Formula & Symmetry & Case & Functional & Remark & Result \\
\hline
SiHI$_3$(ads) → SiI$_3$(ads) + H(ads) on Si-terminated NbSi$_2$(10$\bar{1}$2) & - & - & harmonic transition-state theory on rev-vdW-DF2 & this method missed its lab check on barriers; an adsorbate has partly split; the path may rise further; only an estimate, as no saddle converged & log₁₀ of the forward rate constant k$_f$ (s⁻¹) at 200 °C 9.1; log₁₀ of the forward rate constant k$_f$ (s⁻¹) at 300 °C 9.7; log₁₀ of the forward rate constant k$_f$ (s⁻¹) at 400 °C 10.1 \\
two-atom system of uncharged Ca and Ga in free space & - & lowest state identified, atoms colliding head-on, vs. initial relative kinetic energy & scalar-relativistic r²SCAN & not checked against measurements & minimum internuclear distance at a collision energy of 1000 eV 0.521 Å; minimum internuclear distance at a collision energy of 3000 eV 0.3527 Å \\
the reaction cyclo[C(CH2CH3)CH2CH2CH2CH]* → cyclo[C(CH2CH3)CH2CH2CHCH]* + H* on Al/Co-terminated CoAl(110) & - & - & r²SCAN+rVV10//rev-vdW-DF2 & not checked against measurements; the slab's lower magnetic state isn't used & ΔE of reaction with adsorbates at infinite separation -0.51 eV \\
amorphous In-Ga-Zn-O (In:Ga:Zn = 5:1:6) & - & O atom (neighbours Zn at 2.06 Å (which has 4 O), In at 2.09 Å (4 O), In at 2.12 Å (5 O); 2.04 Å from the defect) at an O vacancy (charge +2; the missing O was bonded to 4 In; nearest metals In at 1.8 Å, In at 2.2 Å, In at 2.2 Å, In at 2.8 Å and In at 3.6 Å) & LAK ΔSCF on r²SCAN geometries & not checked against measurements; a learned potential made the glass; includes a lasting rearrangement of the glass; without the cell's charged background, about 0.2 eV higher per unit of positive charge & XPS chemical shift ΔE$_b$ of the O 1s level relative to its mean in the defect-free film 0.24 eV \\
α-cristobalite SiO$_2$(101) with single silanols (one OH per surface Si) at 4.9 per nm² & - & reaction O-SiH(NMe2)2* + H → O-SiH(NMe2)(NMeCH2)* + H2 (hydrogen abstraction by a radical; following O-H* + SiH(NMe2)3 → O-SiH(NMe2)2* + HNMe2; the grafted Si is bonded to one O of the surface), surface cell area 1.63 nm² & rev-vdW-DF2//r²SCAN+rVV10 & not checked against measurements & adsorption energy before reaction (negative if bound) -0.07 eV; overall reaction energy, from separated reactants to separated products -0.50 eV; reaction energy at the most stable site found, from separated reactants to separated products -0.73 eV; reaction energy ΔE, separated reactants → adsorbed products (before desorption) -0.54 eV; energy of desorption of the gaseous product 0.04 eV \\
SiGe (F-43m) with Al on 3.12% of the Si sites (7.3×10²⁰ cm⁻³) & - & ordered alloy, periodic array of neutral dopants, at the undoped r2SCAN lattice, no spin-orbit coupling & TASK on r²SCAN geometries & not checked against measurements & Fermi level position below the valence band maximum of the undoped host at the same hole concentration with a jellium background 0.329 eV \\
IrAl & Pm-3m & free-standing 0.64 nm thick (110) film, 3 atomic layers, with 7.9 Cl atoms/nm² adsorbed in an ordered layer on the top face, 300 K, current along [001] & PBEsol + non-self-consistent spin-orbit coupling on rescaled r²SCAN geometries & not checked against measurements; the adsorbed atoms are so close that they probably repel and overlap & ballistic-limit G/W 6.96 G₀/nm; ballistic conductance per unit cross-sectional area 0.850 ×10¹⁵ S/m²; ratio of ballistic conductance per cross-sectional area to that of the bulk 2.61; ratio of electrical conductivity to that of the bulk for a common constant relaxation time 2.28; ballistic conductance relative to the clean film along the same crystal direction 0.814 \\
F/Si(100) at a coverage of 10.2 nm⁻² (substrate initially bare with p(2×2) buckled dimers) & - & recoil ejection of F from the surface, 6.874 eV F recoil perpendicular to and away from the surface, outermost site, 1 F–Si surface bond, cell area 1.18 nm², 0 K, one run & r²SCAN molecular dynamics & - & F$_{restoring}$ on F at t = 6.77 fs 4.25 eV/Å; F$_{restoring}$ on F at t = 15.04 fs 3.16 eV/Å; F$_{restoring}$ on F at t = 25.81 fs 1.87 eV/Å; F$_{restoring}$ on F at t = 37.34 fs 1.07 eV/Å; F$_{restoring}$ on F at t = 54.46 fs 0.48 eV/Å \\
aqueous cleavage of the Sn-O bond of Sn(OH)3-OSn(OH)2CH3 (a cluster model of a tin-oxo resist) by HF with H3O⁺ & - & route starting with metal binding of the new group, in 1 M pre-associated etchant with 3 extra explicit solvent waters & ωB97M-V/C-PCM//B3LYP-D4 & this method missed its lab check; includes the metal's uptake of water; the metal may hold too few waters; forms with a further bridge, which can be much lower, were left out & relative Gibbs energy of the post-reaction complex (25 °C, separated reactants as zero) -84.3 kJ/mol \\
gas-phase dissociative electron attachment e⁻ + Hf(OiPr)4 → Hf(OiPr)3⁻ + OiPr & - & - & ωB97M-V//ωB97X-D3(BJ) & not checked against measurements & thermodynamic threshold (T = 0 K) 4.88 eV \\
non-crystalline Hf$_2$Si$_2$O$_5$N$_2$ & - & reaction Si-N + NH3 → Si-NH2 + H-N of one molecule with one Si-N bond, 3 typical bonds, averaged & r²SCAN+rVV10 & this method missed its lab check on reaction energies; a learned potential made the glass; the search is unsure in glasses with a metal; at some sites the attacked bond doesn't fully break & reaction energy relative to the gas-phase molecule and the pristine glass (negative = exothermic) 1.20 eV \\
dissociative electron ionisation of isolated Rh(PF$_3$)$_3$ (products: Rh(PF$_3$)$_2$, PF$_3$⁺, 2 e⁻) & - & - & ωB97M-V//ωB97X-D3(BJ) & not checked against measurements & thermodynamic threshold (T = 0 K) 12.68 eV \\
the gas-phase dissociative electron attachment e⁻ + TiOBr2 → TiBr2 + O⁻ & - & - & B2GP-PLYP-D3(BJ)//ωB97X-D3(BJ) & not checked against measurements & thermodynamic threshold (T = 0 K) 5.47 eV \\
[MoO$_3$(C$_2$H$_4$NO$_2$)(C$_2$H$_5$NO$_2$)]⁻(aq) & - & distorted octahedral, singlet, ligand bound by 1 amine N and 2 carboxyl O, protonated at amine N; ligand, in any protonation state: glycinate & ωB97M-V/SMD//B3LYP-D4 with no outer waters & - & min. Wiberg BO for Mo–O(carboxyl) 0.17; largest Wiberg index of the Mo–O bonds to carboxyl donor atoms 0.32; WBI of the Mo–N bond to the ligand's amino group 0.27; smallest Wiberg bond order between Mo and an oxo ligand 1.37; max WBI(Mo–O$_{oxo}$) 1.58 \\
amorphous In-Ga-Zn oxide (In:Ga:Zn = 2:1:2) & - & Zn atom (bonded to 4 O and 1 H; to 4 O without the defect; 1.80 Å from the defect) at interstitial H (charge -1; as H on metal; nearest metals In at 1.8 Å, Zn at 1.8 Å, In at 3.0 Å, Zn at 3.1 Å and Zn at 3.2 Å) & LAK on r²SCAN geometries & such values missed their lab check; a learned potential made the glass; usually not the lowest form at this charge & QCC C_Q for Zn-67 -15.1 MHz \\
Ir(Ta) Σ11 (113)/[1$\bar{1}$0] symmetric tilt grain boundary, fcc Ir host with Ta at the boundary & - & one solute per 0.86 nm² of boundary area & DFT (r2SCAN) & only its sign was checked against measurements & solute-induced change in the work of separation per solute atom in the Rice-Wang model, lowest-energy site on either fracture surface (negative = embrittling) 0.04 eV; ΔW$_{sep}$ per unit area with the solute on its preferred fracture surface, at the most stable site 0.01 J/m2 \\